DFT results

* regular Si atom (as a self-trapping site) near the interface of HfO2/SiO2 on Si(001) (model 2), 2.3 Å into the amorphous SiO2 from interface 3, the second interface of SiO2 with HfO2, at a site bonded to 4 O, Fermi level at the VBM of Si: DFT (r2SCAN) (remark: one site in one model; not checked against measurements) formation energy from the neutral site as built, charge 0 0.00 eV
* regular Ge-Ge bond near the nitrided GeO2/Ge(001) interface, 1.1 Å into the Ge from interface 2, at a site bonded to 3 Ge + 1 N, Fermi level at the VBM of Ge: hybrid DFT (HSE06) (remark: one site in one model; not checked against measurements) formation energy from the neutral site as built, charge +2 1.16 eV, formation energy from the neutral site as built, charge 0 0.00 eV
* regular In atom (as a self-trapping site) near the interface of amorphous HfO2 on amorphous In3GaZn2O8, 6.2 Å into the amorphous In3GaZn2O8 from interface 2, at a site bonded to 4 O, Fermi level at the VBM of amorphous In3GaZn2O8: hybrid DFT (HSE06) (remark: one site in one model; not checked against measurements) formation energy from the neutral site as built, charge 0 0.00 eV
* regular Si-Si bond adjacent to the SiO2-on-relaxed-Si0.5Ge0.5(001) interface, 0.5 Å into the Si0.5Ge0.5 from interface 1, at a site bonded to 1 Ge + 1 O + 2 Si, Fermi level at the VBM of Si0.5Ge0.5: HISS (remark: one site in one model; not checked against measurements) formation energy from the neutral site as built, charge 0 0.00 eV